* Sn_6 cluster on Si(100)-(2×1) with H on both dimer atoms, one apiece, lowest total energy among the structures sampled, no cluster-surface reaction: rev-vdW-DF2 (remark: the same calculation in r2SCAN+rVV10 missed its lab check; rests on an intact structure that is metastable against reacting with the surface) fragmentation energy into adsorbed clusters of 3 and 3 atoms 3.43 eV